reaction chain-C6* → CCCC* + C2* on Si-terminated PtSi(011) (axes b < a < c), chain-C6: a chain of bare carbon atoms
functional: r2SCAN+rVV10//rev-vdW-DF2
remark: the same calculation in rev-vdW-DF2 missed its lab check
activation barrier relative to the adsorbed reactant: 1.95 eV

RhCl(PF3)2* dissociation into RhCl(PF3)* and PF3* on Rh(111) with 6.4 preadsorbed CH3 per nm², cell cross-section 1.57 nm^2
functional: rev-vdW-DF2
remark: this method missed its lab check on clean surfaces' barriers; the barrier may be too high, as the path starts above the reactants' lowest state
activation barrier relative to the adsorbed reactant: 0.84 eV
ETS relative to the gas-phase reactant: -1.97 eV
transition-state destabilisation relative to the clean surface, both energies referenced to the gas (positive = less stable): 1.23 eV

CH3N* → CH2N* + H* on the Si-terminated tetragonal WSi2(112) surface
functional: RPBE//rev-vdW-DF2
remark: the surface itself rearranges
activation barrier relative to the adsorbed reactant: 1.34 eV

surface reaction NH3_ads → NH2_ads + H_ads on Mo(110) with 4.5 × 10¹⁴ cm⁻² of preadsorbed N(CH3)2, cell cross-section 1.12 nm^2
functional: optB88-vdW//rev-vdW-DF2
remark: the same calculation in rev-vdW-DF2 missed its lab check on clean surfaces' barriers; the layer rearranges into a higher form than its reference, and a lower one may exist; the barrier may be too high, as the path starts above the reactants' lowest state
activation barrier relative to the adsorbed reactant: 0.76 eV
reverse barrier referenced to the products adsorbed separately: 1.77 eV

the reaction CHCHCHC* → CHCHC* + CH* on Ru(0001)
functional: r2SCAN+rVV10//rev-vdW-DF2
remark: the same calculation in rev-vdW-DF2 missed its lab check
activation barrier relative to the adsorbed reactant: 0.87 eV

MoO2(NH3)Br2* dissociation to MoO2(NH2)Br2* and H* on the Mo/N termination of β-Mo2N(001)
functional: r2SCAN+rVV10//rev-vdW-DF2
remark: the same calculation in rev-vdW-DF2 missed its lab check; a much lower path may exist
activation barrier relative to the adsorbed reactant: 2.14 eV

Ta(NH)F4(ads) → TaNF4(ads) + H(ads) on ε-TaN(10-11) (N termination)
functional: r2SCAN+rVV10//rev-vdW-DF2
remark: the same calculation in rev-vdW-DF2 missed its lab check
activation barrier relative to the adsorbed reactant: 0.99 eV

splitting of Si2H6(ads) into 2 SiH3(ads) fragments over Si-terminated tetragonal MoSi2 (112)
functional: r2SCAN+rVV10//rev-vdW-DF2
remark: the same calculation in rev-vdW-DF2 missed its lab check; DFT didn't follow the whole path
activation barrier relative to the adsorbed reactant: 0.52 eV
ETS relative to the gas-phase reactant: 0.14 eV